Compound & Space group & System & Theory & Remark & Result \\
\hline
amorphous In-Ga-Zn-O (In:Ga:Zn = 1:3:6) & - & O atom (bonded to 2 Ga and 1 Zn; 3.11 Å from the defect) at an O vacancy holding one H (charge -1; as H on metal; the missing O was bonded to 2 Ga and 1 Zn; nearest metals Ga at 1.8 Å, Zn at 2.0 Å, Ga at 2.4 Å, Zn at 2.5 Å and Zn at 3.1 Å) & DFT (r2SCAN) & not checked against measurements; a learned potential made the glass; it may ionize in a larger cell; metals trap two of the electrons, and in HSE06 such forms are almost never as stable as charge +1; without the cell's charged background, about 0.2 eV higher per unit of positive charge; with the core hole its sign may differ & initial-state O 1s binding-energy shift (relative to its element's mean in the defect-free film) 0.03 eV; initial-state O 1s binding-energy shift (relative to the same atom without the defect) -0.01 eV \\
Ru (0001), bare & - & inhibitor layer of ethanol (bound by EtOH → C2H5O* + ½ H2), slab cell with a surface area of 1.57 nm² & optB88-vdW//r2SCAN+rVV10 & r2SCAN+rVV10 missed its lab check on layers' densities and losses & saturation coverage (until sites run out or further molecules gain over 0.7 eV less than the first) 5.7 molecules per nm² \\
amorphous SiO$_2$ film surface with an areal OH density of 4.1/nm² & - & reaction O-H* + HfCl4 → O-HfCl3* + HCl at a full inhibitor layer of trimethoxy(propyl)silane (bound by Si(nPr)(OMe)3 + H* → SiC5H13O2* + CH4O; 2.8 per nm²), in-plane cell area 1.45 nm², pressure of the gas 10 Pa & transition-state theory on optB88-vdW//r2SCAN+rVV10 & not checked against measurements; an unconfirmed saddle; one patch of a glass that a learned potential made; the separated products may be too high; the slab has a lower form; with estimated vibrations & log10 of the net rate per site in s⁻¹, ignoring competing reactions (150 °C) -4.5; log10 of the net rate per site in s⁻¹, ignoring competing reactions (250 °C) -3.6; log10 of the net rate per site in s⁻¹, ignoring competing reactions (350 °C) -3.2 \\
In$_3$AlAs$_4$ & P$\bar{4}$3m, cubic & Ni incorporated on the In sublattice (Ni$_{In}$), ordered phase of the alloy & DD-RSH-CAM & this charge state isn't settled & distance from the Ni atom to its nearest neighbour, As (charge -1) 2.48 Å; displacement of the Ni atom from the lattice site (charge -1) 0.12 Å \\
Hf$_{0.25}$Zr$_{0.75}$O$_2$:Ca (Pca2₁, 3.12% cation-site substitution, 1.56% of O sites vacant for charge balance) & - & no applied stress, one SQS realization with cell contents Zr$_{24}$Hf$_7$CaO$_{63}$ & r2SCAN+rVV10 & not checked against measurements & Hill bulk modulus 211 GPa; Hill shear modulus 104 GPa \\
amorphous TiO2 with 4.1 OH per nm² & - & bis(ethylcyclopentadienyl)ruthenium adsorbed on a full inhibitor layer of (dimethylamino)trimethylsilane (bound by SiMe3(NMe2) + H* → SiC3H9* + C2H7N; 3.4 per nm²), less one molecule per cell,, 1.46 nm² cell & rev-vdW-DF2//r2SCAN+rVV10 & not checked against measurements; one patch of a glass that a learned potential made & molecular adsorption energy (negative if bound) -0.89 eV \\
monoclinic HfO2 & P21/c & N on O's site next to interstitial H, charge +2, at a 3-fold site of O, C1 symmetry, atom: the defect's H, with 1 N as neighbours & DFT (r2SCAN) & - & on-site force constant (stiffest axis, with all other atoms held) 40.1 eV/Å²; on-site force constant (middle axis, with all other atoms held) 7.31 eV/Å²; on-site force constant (softest axis, with all other atoms held) 2.29 eV/Å²; harmonic zero-point energy with H less that with D 97 meV \\
Si(110) surface with each topmost Si atom capped by one hydrogen atom & - & reaction Si-H* + MoO2Cl2 → Si-Cl* + MoHO2Cl, in-plane cell area 1.25 nm², pressure of the gas 10 Pa & transition-state theory on optB88-vdW//r2SCAN+rVV10 & r2SCAN+rVV10 missed its lab check on sticking probabilities; with estimated vibrations & log10 of the net rate per site in s⁻¹, ignoring competing reactions (150 °C) -11.8; log10 of the net rate per site in s⁻¹, ignoring competing reactions (250 °C) -9.6; log10 of the net rate per site in s⁻¹, ignoring competing reactions (350 °C) -8.1; log10 of the net rate per site in s⁻¹, ignoring competing reactions (450 °C) -7.0 \\
amorphous WO3 with 4.1 OH per nm² (a model of tungsten's native oxide) & - & reaction O-H* + Ru(dmpd)2 → O-Ru(dmpd)* + Hdmpd (Ru(dmpd)2 = bis(2,4-dimethylpentadienyl)ruthenium), 1.46 nm² cell, gas at 10 Pa & transition-state theory on rev-vdW-DF2//r2SCAN+rVV10 & this method missed its lab check on sticking probabilities; a lower path may exist; one patch of a glass that a learned potential made; the saddle may be that of another motion & Arrhenius activation energy of the reaction from the adsorbed state (250 °C) 0.18 eV; log10 of the rate constant of the reaction from the adsorbed state in s⁻¹ (250 °C) 11.4; log10 of the reverse rate constant in s⁻¹ (250 °C) 10.8; log10 of the reaction probability per collision (250 °C) 0.0 \\
gas-phase reaction AlBr3(NH2Me) → AlBr3 + MeNH2 & - & - & ωB97M-V//PBE0-D3(BJ) & this method missed its lab check & bond dissociation enthalpy at 298 K 169.4 kJ/mol; Gibbs energy of reaction at 298 K and 1 bar 123 kJ/mol; Gibbs energy of reaction at 500 K and 1 bar 89 kJ/mol; Gibbs energy of reaction at 700 K and 1 bar 56 kJ/mol \\
an adlayer of atomic Al on Al-terminated NiAl(100) & - & 1.0 nm² cell & RPBE//rev-vdW-DF2 & not checked against measurements; lies above a mixture of thinner and denser layers in rev-vdW-DF2 & mean formation energy per adsorbate (10.0 per nm², against Al(s)) -0.16 eV \\
alpha-Al$_2$O$_3$ & - & C-C pair (C$_{Al}$–C$_{Al}$), charge -4, C1 symmetry, local vibrational mode: the 2nd highest of 5, shared by the defect's C and C & DFT (r2SCAN) & - & share of the mode's kinetic energy (on the other of the defect's two C) 0.49; share of the mode's kinetic energy (on an O 1.31 Å from the defect's C) 0.33; share of the mode's kinetic energy (on one of the defect's two C) 0.15; angle of the motion from the c axis (for the other of the defect's two C) 50 degrees \\